Simulation summary

1. LiZn2AlO4 (No. 121): PBEsol bulk elastic modulus 122 GPa
2. Zr4CoRh5Sn4 (No. 6): PET-OMat-S (machine-learned potential) bulk elastic modulus 146 GPa
3. CoFeAs (No. 216): PBEsol (remark: doubtful: the cell is unstable against strain in DFT) bulk elastic modulus 190 GPa
4. Co2Pd3Fe (No. 25): EAM (force field) bulk elastic modulus 187 GPa
5. ilmenite-type calcium tin oxide: r2SCAN bulk elastic modulus 138 GPa [experimental value: CaSnO3 (Pnma): bulk modulus 163 GPa]
6. CoNiCu3 (No. 44): PET-OMat-S (machine-learned potential) bulk elastic modulus 165 GPa
7. fluorite-type CoSi2 (Fm-3m): SevenNet-0 (machine-learned potential) bulk elastic modulus 152 GPa [experimental value: CoSi2 (Fm-3m): bulk modulus 158 GPa (298 K, 660 A film on Si(100), from fitted C11 and C12, Brillouin scattering)]
8. uranium antimonide (USb) (No. 225): r2SCAN (remark: doubtful) bulk elastic modulus 57 GPa [experimental value: bulk modulus 62 GPa (6-coordinated)]
9. Fe7Sn (No. 139): PBEsol bulk elastic modulus 179 GPa
10. Ca2IrZnO6 (No. 12): PET-OMat-S (machine-learned potential) bulk elastic modulus 131 GPa
11. Ba2UCdO6 (Fm-3m): r2SCAN bulk elastic modulus 115 GPa
12. CdY (No. 221), constrained to the ZnY lattice: r2SCAN bulk elastic modulus 107 GPa
13. Sr2ZrBiO6 (No. 14): MACE-MPA-0 (machine-learned potential) bulk elastic modulus 123 GPa
14. Sr2CdO2I2 (No. 12), constrained to the Sr2ZnO2I2 lattice: PBEsol bulk elastic modulus 44 GPa
15. Be2Mg3SSe4 (I-4m2): PET-MAD-S 1.6 (machine-learned potential) bulk elastic modulus 58 GPa
16. YAgSi (No. 194): PBEsol bulk elastic modulus 96 GPa